Calculated properties

We ran r²SCAN0 on cadmium chromium selenide spinel and found that its ΔHf is -1.0 eV/atom.